Computed values

| Crystal | Space group | Method | Remark | net spin moment [μB/atom] |
|---|---|---|---|---|
| La3NbO7 | Cmcm, orthorhombic | r²SCAN | - | 0.0 |
| K2CoVF6 | I4/mmm, tetragonal | r²SCAN+rVV10 | - | 0.0 |
| HfVF8 | C2/c, monoclinic | r²SCAN+rVV10 | the magnetic order is undecided | 0.1 |
| VCo | Pm-3m, cubic | r²SCAN | - | 1.0 |
| Sr2OsSbO6 | P2_1/c, monoclinic | r²SCAN | - | 0.0 |
| La2BeNiO6 | Fm-3m, cubic | r²SCAN | - | 0.0 |
| half-Heusler TiPtSn | - | GGA-PBE | - | 0.0 |
| Pb2TiO3(CO3) | R-3 | r²SCAN | - | 0.0 |